With r²SCAN, we obtain for MnFeCo4Ga2 (space group R3m, no. 160) a volume of 12 Å³ per atom.